Calculated properties

According to r²SCAN, V substituting for Mo in CaMo2O4 [Imma] (1 in 8) has a substitutional energy of -2.05 eV.
At the PET-MAD-S 1.6 (machine-learned potential) level, a selenium atom occupying an iodine lattice site in a sheet of La₂GeI₂ (1-in-14 replacement) shows a substitutional energy of 0.45 eV.
At the HSE06 level, a germanium atom occupying a bismuth lattice site in Sr₅Bi₃ [P6₃/mcm, No. 193] (1-in-12 replacement) shows a substitutional energy of 1.18 eV.
According to PBEsol, S substituting for N (site 1 of 6) in Sn2GeSi3N8 [Cm] (1 in 16) has a substitutional energy of 2.18 eV.
At the rMS-RPBEl level, Ta substituting for Y in B2 YIn [Pm-3m] (1 in 16) (remark: doubtful: it includes the strain energy of another functional's geometry) shows a substitutional energy of 3.00 eV.
At the r²SCAN level, a silver atom occupying a platinum lattice site in B20 PtAl [P2₁3, No. 198] (1-in-16 replacement) shows a substitutional energy of 1.78 eV.
According to PBEsol, an antimony atom occupying a sulfur lattice site (site 3 of 3) in a sheet of ordered PtS₁.₅Se₀.₅ (1-in-18 replacement) has a substitutional energy of 1.31 eV.
At the r²SCAN level, P substituting for Sb in Zr5Sb3As [P63/mcm] (1 in 12) shows a substitutional energy of -0.36 eV.
At the PBEsol level, a mercury atom occupying a gallium lattice site in Sc₃NiGa₂Al₃ [P31m, No. 157] (1-in-6 replacement) shows a substitutional energy of 0.66 eV.
At the vdW-DF-C09 level, Te substituting for Sb (site 1 of 2) in Al5As3Sb2 [Cm] (1 in 6) (remark: doubtful: it includes the strain energy of another functional's geometry) shows a substitutional energy of 0.46 eV.
At the HSE06 level, an iron atom occupying an aluminum lattice site (11-fold site) in δ-Pd₂Al₃ (1-in-18 replacement) shows a substitutional energy of 1.68 eV.
At the r²SCAN+SOC level, Hf substituting for Ti in Ti2RuAu [P4/mmm] (1 in 16) shows a substitutional energy of -0.13 eV.
According to TM, Ca substituting for Sr (site 1 of 2) in Sr8Sb5Te [I-4] (1 in 16) (remark: doubtful: it includes the strain energy of another functional's geometry) has a substitutional energy of 0.18 eV.
At the PET-OMAD-S (machine-learned potential) level, a silver atom occupying a rhodium lattice site (site 2 of 3) in La₂ScRh₄Si₃ [C222, No. 21] (1-in-12 replacement) shows a substitutional energy of 1.96 eV.
At the LDA level, an iodine atom occupying a tellurium lattice site (site 3 of 4) in HfSnTe₄ [P3m1, No. 156] (1-in-16 replacement) shows a substitutional energy of -0.71 eV.
According to PET-OMat-S+D3(BJ) (machine-learned potential), a scandium atom occupying a magnesium lattice site in ringwoodite (magnesium orthosilicate) (1-in-8 replacement) has a substitutional energy of -0.18 eV.
At the r²SCAN+rVV10 level, a tungsten atom occupying a chromium lattice site in CrGaAl₂ [I4/mmm, No. 139] (1-in-8 replacement) (remark: doubtful: it includes the strain energy of another functional's geometry) shows a substitutional energy of 0.38 eV.
According to PET-OMAD-S (machine-learned potential), an yttrium atom occupying a magnesium lattice site in magnesium tetraboride [Pnma, No. 62] (1-in-8 replacement) has a substitutional energy of -1.60 eV.
At the r²SCAN+D3(BJ) level, a gallium atom occupying an aluminum lattice site in CaCu₂Al₂ [I4/mmm, No. 139] (1-in-10 replacement) shows a substitutional energy of -0.08 eV.
At the BLYP level, an iridium atom occupying an iron lattice site (6-fold site) in ferroferric oxide [I4₁/amd, No. 141] (1-in-12 replacement) (remark: doubtful: it includes the strain energy of another functional's geometry) shows a substitutional energy of 1.42 eV.
At the PBEsol level, a phosphorus atom occupying a boron lattice site in BaIrRhB₂ [I-4m2, No. 119] (1-in-10 replacement) shows a substitutional energy of -1.24 eV.
At the HSE06 level, Zr substituting for La in MgLa2GeO6 [R-3] (1 in 6) shows a substitutional energy of 3.40 eV.
According to PET-OMat-S (machine-learned potential), a lead atom occupying a magnesium lattice site in Mg₂Pt₃Si [R-3m, No. 166] (1-in-8 replacement) has a substitutional energy of 1.88 eV.
According to PET-OMAD-S (machine-learned potential), a scandium atom occupying a titanium lattice site in Zr₂TiSi₂ [P4/mbm, No. 127] (1-in-6 replacement) has a substitutional energy of 0.12 eV.